Calculated properties

At the PBEsol level, tetragonal CoNiSi₂ (No. 123) shows a min. optical phonon freq. at Γ (imag. as negative) of 119.8 1/cm.

At the MACE-MPA-0 (machine-learned potential) level, GdNiSb (F-43m) shows a min. optical phonon freq. at Γ (imag. as negative) of 145.8 1/cm.

At the LDA level, MoSeTe (R3m) (+2.4% biaxial strain in the (0001) plane) shows a min. optical phonon freq. at Γ (imag. as negative) of 139.5 1/cm.

According to PBE+D3(BJ), trigonal SnSSe (No. 164) (+0.5% biaxial strain in the (0001) plane) has a min. optical phonon freq. at Γ (imag. as negative) of 28.55 1/cm.

According to PBE, trigonal CdZn₂Se₃ (No. 156) (+1% uniaxial strain along [11-20]) has a min. optical phonon freq. at Γ (imag. as negative) of 25.67 1/cm.

At the Vashishta (force field) level, InP (-2% uniaxial strain along [110]) shows a min. optical phonon freq. at Γ (imag. as negative) of 323.8 1/cm.

At the MACE-MPA-0 (machine-learned potential) level, YScTa2O8 (P2) shows a min. optical phonon freq. at Γ (imag. as negative) of 92.97 1/cm.

According to SevenNet-0 (machine-learned potential), tetragonal GdMn₂AlAs (No. 107) has a min. optical phonon freq. at Γ (imag. as negative) of 105.7 1/cm.

At the PET-OMat-S (machine-learned potential) level, tetragonal PtCuGa₂ (No. 123) shows a min. optical phonon freq. at Γ (imag. as negative) of 60.58 1/cm.

At the Stillinger-Weber (force field) level, a two-dimensional structure of W₂SeTe₃ shows a min. optical phonon freq. at Γ (imag. as negative) of 91.48 1/cm.

At the PET-OMat-S (machine-learned potential) level, InSb (+2% uniaxial strain along [001], other dimensions held) shows a min. optical phonon freq. at Γ (imag. as negative) of 156.1 1/cm.

At the AM05 level, GeSi5 (I-4m2) (at 4 GPa) shows a min. optical phonon freq. at Γ (imag. as negative) of 100.1 1/cm.

At the PET-OMat-S (machine-learned potential) level, PdCo3 (Pm-3m) shows a min. optical phonon freq. at Γ (imag. as negative) of 109.4 1/cm.

According to PET-OMat-S (machine-learned potential), rhombohedral BiCrO₃ (No. 155) has a min. optical phonon freq. at Γ (imag. as negative) of 106.0 1/cm.

According to SevenNet-l3i5 (machine-learned potential), rhombohedral Ta₅Ti₂C₆Si (No. 160) has a min. optical phonon freq. at Γ (imag. as negative) of 49.67 1/cm.

At the MACE-MPA-0 (machine-learned potential) level, rhombohedral Fe₂PtNi₂ (No. 166) shows a min. optical phonon freq. at Γ (imag. as negative) of 54.58 1/cm.

At the PBEsol level, orthorhombic ZnSiN₂ (No. 33) (+1.5% uniaxial strain along [100], other dimensions held) shows a min. optical phonon freq. at Γ (imag. as negative) of 139.4 1/cm, an average ε∞ of 5.188 and a n∞ (orientational average) of 2.278. When ZnSiN2 (Pna21) is measured, the refractive index is 2.179 (film, at 676.4 nm, in the basal plane, TE min guided mode, assumed to be n_x).

According to MACE-MPA-0 (machine-learned potential), Ni5Pd (P-3m1) has a min. optical phonon freq. at Γ (imag. as negative) of 31.84 1/cm.

At the PET-MAD-S 1.6+D3(BJ) (machine-learned potential) level, trigonal InBNP (No. 156) (-1.6% biaxial strain in the (0001) plane) shows a min. optical phonon freq. at Γ (imag. as negative) of 133.1 1/cm.

At the PBE level, tetragonal ScInAl₂N₄ (No. 82) (+2% biaxial strain in the (001) plane, other dimensions held) shows a min. optical phonon freq. at Γ (imag. as negative) of 183.6 1/cm, an average ε∞ of 6.144, a n∞ (orientational average) of 2.479 and a birefringence (ne − no) of -0.060.

According to PET-OMat-S (machine-learned potential), monoclinic V₂PtNiSi₄ (No. 6) has a min. optical phonon freq. at Γ (imag. as negative) of 120.2 1/cm.

At the PET-OMAD-S (machine-learned potential) level, tetragonal LuInAl₂As₄ (No. 123) shows a min. optical phonon freq. at Γ (imag. as negative) of -34.29 1/cm.

According to LDA, tetragonal ScHfCu₂ (No. 123) (+1% uniaxial strain along [100]) has a min. optical phonon freq. at Γ (imag. as negative) of 115.1 1/cm.

At the PET-OMat-S+D3(BJ) (machine-learned potential) level, tetragonal Sc₂YAlN₄ (No. 123) shows a min. optical phonon freq. at Γ (imag. as negative) of -198.6 1/cm.